crystal & symmetry & method & result \\
\hline
Cu$_2$MgMn$_4$P$_6$O$_{24}$ & P1, no. 1 & r2SCAN+U & m$_e$* (DOS) 2.6 m₀; effective density of states at the conduction band edge at room temperature 1.1e+20 cm⁻³; splitting between the lowest CB and the next like-spin CB 0.13 eV; energy separation to the opposite-spin conduction band minimum 2.48 eV; effective mass (holes) 7.4 m₀; hole DOS effective mass 4.4 m₀ \\
C$_9$H$_{20}$LiN$_3$O$_2$S & P-1, no. 2 & r2SCAN+rVV10 & m$_e$* (DOS) 13 m₀; effective density of states at the conduction band edge at room temperature 1.2e+21 cm⁻³; CB1–CB2 separation 0.00 eV; effective mass (holes) 14 m₀; hole DOS effective mass 8.1 m₀; effective density of states at the valence band edge at room temperature 5.7e+20 cm⁻³ \\
SnCrF$_5$ & Immm, no. 71 & r2SCAN+U & m$_e$* (DOS) 4.8 m₀; effective density of states at the conduction band edge at room temperature 2.6e+20 cm⁻³; splitting between the lowest CB and the next like-spin CB 0.40 eV; effective mass (holes) 1.3 m₀; hole DOS effective mass 2.7 m₀; effective density of states at the valence band edge at room temperature 1.1e+20 cm⁻³ \\
C$_{14}$H$_{28}$CoN$_2$O$_{12}$ & P-1, no. 2 & r2SCAN+U+rVV10 & m$_e$* (DOS) 6.2 m₀; effective density of states at the conduction band edge at room temperature 3.9e+20 cm⁻³; splitting between the lowest CB and the next like-spin CB 1.13 eV; energy separation to the opposite-spin conduction band minimum 0.02 eV; effective mass (holes) 19 m₀; hole DOS effective mass 6.1 m₀ \\
Ru$_3$LiO$_8$ & P2$_1$/c, no. 14 & DFT-r2SCAN & m$_e$* (DOS) 12 m₀; effective density of states at the conduction band edge at room temperature 1.1e+21 cm⁻³; splitting between the lowest CB and the next like-spin CB 0.00 eV; effective mass (holes) 2.2 m₀; hole DOS effective mass 4.0 m₀; effective density of states at the valence band edge at room temperature 2e+20 cm⁻³ \\
LiSnO$_5$As & C2/c, no. 15 & DFT-r2SCAN & m$_e$* (DOS) 0.37 m₀; effective density of states at the conduction band edge at room temperature 5.7e+18 cm⁻³; CB1–CB2 separation 2.46 eV; effective mass (holes) 4.1 m₀; hole DOS effective mass 7.8 m₀; effective density of states at the valence band edge at room temperature 5.5e+20 cm⁻³ \\
Ta$_2$O$_5$ & C2/m, no. 12 & DFT-r2SCAN & m$_e$* (DOS) 0.74 m₀; effective density of states at the conduction band edge at room temperature 1.6e+19 cm⁻³; CB1–CB2 separation 0.30 eV; effective mass (holes) 2.4 m₀; hole DOS effective mass 4.6 m₀; effective density of states at the valence band edge at room temperature 2.5e+20 cm⁻³ \\
GaCaTlO$_4$ & Cmcm, no. 63 & DFT-r2SCAN & m$_e$* (DOS) 0.28 m₀; effective density of states at the conduction band edge at room temperature 3.8e+18 cm⁻³; CB1–CB2 separation 1.81 eV; effective mass (holes) 2.9 m₀; hole DOS effective mass 6.3 m₀; effective density of states at the valence band edge at room temperature 4e+20 cm⁻³ \\
AlCuCOCl$_4$ & P-1, no. 2 & r2SCAN+rVV10 & m$_e$* (DOS) 16 m₀; effective density of states at the conduction band edge at room temperature 1.6e+21 cm⁻³; CB1–CB2 separation 0.00 eV; effective mass (holes) 22 m₀; hole DOS effective mass 16 m₀; effective density of states at the valence band edge at room temperature 1.7e+21 cm⁻³ \\
MoW$_2$Te$_2$Se$_4$ & P3m1, no. 156 & r2SCAN+rVV10 & m$_e$* (DOS) 1.6 m₀; effective density of states at the conduction band edge at room temperature 4.9e+19 cm⁻³; CB1–CB2 separation 0.27 eV; effective mass (holes) 0.88 m₀; hole DOS effective mass 1.7 m₀; effective density of states at the valence band edge at room temperature 5.5e+19 cm⁻³ \\
SnLi$_8$O$_6$ & R-3, no. 148 & DFT-r2SCAN & m$_e$* (DOS) 0.63 m₀; effective density of states at the conduction band edge at room temperature 1.3e+19 cm⁻³; CB1–CB2 separation 3.50 eV; effective mass (holes) 3.1 m₀; hole DOS effective mass 11 m₀; effective density of states at the valence band edge at room temperature 9.4e+20 cm⁻³ \\
Y12Ge5S28 & P1 & DFT-r2SCAN & m$_e$* (DOS) 2.2 m₀; effective density of states at the conduction band edge at room temperature 8.2e+19 cm⁻³; CB1–CB2 separation 1.07 eV; effective mass (holes) 4.0 m₀; hole DOS effective mass 6.2 m₀; effective density of states at the valence band edge at room temperature 3.9e+20 cm⁻³ \\
Mo$_2$LaSbO$_9$ & C2/c, no. 15 & DFT-r2SCAN & m$_e$* (DOS) 4.4 m₀; effective density of states at the conduction band edge at room temperature 2.3e+20 cm⁻³; CB1–CB2 separation 0.00 eV; effective mass (holes) 9.5 m₀; hole DOS effective mass 5.7 m₀; effective density of states at the valence band edge at room temperature 3.4e+20 cm⁻³ \\
GeF$_3$ & R-3, no. 148 & DFT-r2SCAN & m$_e$* (DOS) 2.0 m₀; effective density of states at the conduction band edge at room temperature 6.9e+19 cm⁻³; CB1–CB2 separation 1.60 eV; effective mass (holes) 3.4 m₀; hole DOS effective mass 13 m₀; effective density of states at the valence band edge at room temperature 1.2e+21 cm⁻³ \\
Y$_2$Rb$_2$TeS$_3$ & P3m1, no. 156 & r2SCAN+rVV10 & m$_e$* (DOS) 1.4 m₀; effective density of states at the conduction band edge at room temperature 4.2e+19 cm⁻³; CB1–CB2 separation 0.22 eV; effective mass (holes) 0.73 m₀; hole DOS effective mass 1.9 m₀; effective density of states at the valence band edge at room temperature 6.5e+19 cm⁻³ \\
NiLiRb$_2$F$_6$ & I4/mmm, no. 139 & r2SCAN+U & m$_e$* (DOS) 7.9 m₀; effective density of states at the conduction band edge at room temperature 5.5e+20 cm⁻³; energy separation to the opposite-spin conduction band minimum 1.55 eV; effective mass (holes) 2.7 m₀; hole DOS effective mass 1.9 m₀; effective density of states at the valence band edge at room temperature 6.6e+19 cm⁻³ \\
CrAg$_2$O$_4$ & I-42m, no. 121 & DFT-r2SCAN & m$_e$* (DOS) 0.90 m₀; effective density of states at the conduction band edge at room temperature 2.1e+19 cm⁻³; CB1–CB2 separation 0.82 eV; effective mass (holes) 2.5 m₀; hole DOS effective mass 5.3 m₀; effective density of states at the valence band edge at room temperature 3e+20 cm⁻³ \\
ReTlLi$_2$Cl$_8$ & P-1, no. 2 & r2SCAN+rVV10 & m$_e$* (DOS) 3.1 m₀; effective density of states at the conduction band edge at room temperature 1.4e+20 cm⁻³; splitting between the lowest CB and the next like-spin CB 2.23 eV; energy separation to the opposite-spin conduction band minimum 0.74 eV; effective mass (holes) 0.66 m₀; hole DOS effective mass 1.9 m₀ \\
ZnMgS$_2$ & Pmn2$_1$, no. 31 & DFT-r2SCAN & m$_e$* (DOS) 0.25 m₀; effective density of states at the conduction band edge at room temperature 3.1e+18 cm⁻³; CB1–CB2 separation 0.48 eV; effective mass (holes) 1.3 m₀; hole DOS effective mass 1.9 m₀; effective density of states at the valence band edge at room temperature 6.5e+19 cm⁻³ \\
InBa$_2$TlO$_5$ & Ima2, no. 46 & DFT-r2SCAN & m$_e$* (DOS) 0.29 m₀; effective density of states at the conduction band edge at room temperature 3.8e+18 cm⁻³; CB1–CB2 separation 1.66 eV; effective mass (holes) 0.73 m₀; hole DOS effective mass 1.8 m₀; effective density of states at the valence band edge at room temperature 6e+19 cm⁻³ \\
RuCrSr$_2$O$_6$ & C2/m, no. 12 & r2SCAN+U & m$_e$* (DOS) 2.0 m₀; effective density of states at the conduction band edge at room temperature 7.1e+19 cm⁻³; splitting between the lowest CB and the next like-spin CB 0.03 eV; energy separation to the opposite-spin conduction band minimum 1.03 eV; effective mass (holes) 3.0 m₀; hole DOS effective mass 7.1 m₀ \\
Bi2MnGaO6 & P1 & r2SCAN+U & m$_e$* (DOS) 1.5 m₀; effective density of states at the conduction band edge at room temperature 4.4e+19 cm⁻³; splitting between the lowest CB and the next like-spin CB 1.56 eV; energy separation to the opposite-spin conduction band minimum 1.33 eV; effective mass (holes) 1.6 m₀; hole DOS effective mass 1.3 m₀ \\
Na3Ba2NpS6 & C2/m & r2SCAN+rVV10 & m$_e$* (DOS) 5.5 m₀; effective density of states at the conduction band edge at room temperature 3.2e+20 cm⁻³; splitting between the lowest CB and the next like-spin CB 0.05 eV; effective mass (holes) 10 m₀; hole DOS effective mass 8.9 m₀; effective density of states at the valence band edge at room temperature 6.6e+20 cm⁻³ \\
orthorhombic Pb$_{2}$CoNpO$_{8}$ (lead cobalt neptunium oxide) & Cmmm & DFT-r2SCAN & m$_e$* (DOS) 4.8 m₀; effective density of states at the conduction band edge at room temperature 2.6e+20 cm⁻³; splitting between the lowest CB and the next like-spin CB 0.01 eV; effective mass (holes) 16 m₀; hole DOS effective mass 10 m₀; effective density of states at the valence band edge at room temperature 8e+20 cm⁻³ \\
MnCr2TiO6 & R3 & r2SCAN+U & m$_e$* (DOS) 12 m₀; effective density of states at the conduction band edge at room temperature 1e+21 cm⁻³; splitting between the lowest CB and the next like-spin CB 0.00 eV; energy separation to the opposite-spin conduction band minimum 0.02 eV; effective mass (holes) 3.9 m₀; hole DOS effective mass 5.5 m₀ \\
OsRhLi$_4$O$_6$ & C2, no. 5 & DFT-r2SCAN & m$_e$* (DOS) 7.0 m₀; effective density of states at the conduction band edge at room temperature 4.6e+20 cm⁻³; splitting between the lowest CB and the next like-spin CB 0.20 eV; effective mass (holes) 13 m₀; hole DOS effective mass 8.6 m₀; effective density of states at the valence band edge at room temperature 6.4e+20 cm⁻³ \\
Ga$_2$BeLa$_2$O$_7$ & P-42$_1$m, no. 113 & DFT-r2SCAN & m$_e$* (DOS) 0.51 m₀; effective density of states at the conduction band edge at room temperature 9.1e+18 cm⁻³; CB1–CB2 separation 0.65 eV; effective mass (holes) 6.1 m₀; hole DOS effective mass 11 m₀; effective density of states at the valence band edge at room temperature 9e+20 cm⁻³ \\
CdZnAsI & R3m & r2SCAN+rVV10 & m$_e$* (DOS) 0.13 m₀; effective density of states at the conduction band edge at room temperature 1.2e+18 cm⁻³; CB1–CB2 separation 1.07 eV; effective mass (holes) 0.50 m₀; hole DOS effective mass 1.7 m₀; effective density of states at the valence band edge at room temperature 5.6e+19 cm⁻³ \\
BaCaSn & Pnma & DFT-r2SCAN & m$_e$* (DOS) 0.39 m₀; effective density of states at the conduction band edge at room temperature 6e+18 cm⁻³; CB1–CB2 separation 0.50 eV; effective mass (holes) 0.88 m₀; hole DOS effective mass 2.3 m₀; effective density of states at the valence band edge at room temperature 8.6e+19 cm⁻³ \\
Ag$_3$LiNa$_2$Cl$_6$ & C2/m, no. 12 & DFT-r2SCAN & m$_e$* (DOS) 0.38 m₀; effective density of states at the conduction band edge at room temperature 6e+18 cm⁻³; CB1–CB2 separation 2.22 eV; effective mass (holes) 2.7 m₀; hole DOS effective mass 7.9 m₀; effective density of states at the valence band edge at room temperature 5.5e+20 cm⁻³ \\
Cd$_3$K$_2$F$_8$ & C2/m, no. 12 & DFT-r2SCAN & m$_e$* (DOS) 0.61 m₀; effective density of states at the conduction band edge at room temperature 1.2e+19 cm⁻³; CB1–CB2 separation 3.30 eV; effective mass (holes) 7.3 m₀; hole DOS effective mass 7.8 m₀; effective density of states at the valence band edge at room temperature 5.4e+20 cm⁻³ \\
RbCrP2Se3S4 & C2 & r2SCAN+rVV10 & m$_e$* (DOS) 8.1 m₀; effective density of states at the conduction band edge at room temperature 5.7e+20 cm⁻³; splitting between the lowest CB and the next like-spin CB 0.00 eV; effective mass (holes) 5.3 m₀; hole DOS effective mass 5.9 m₀; effective density of states at the valence band edge at room temperature 3.6e+20 cm⁻³ \\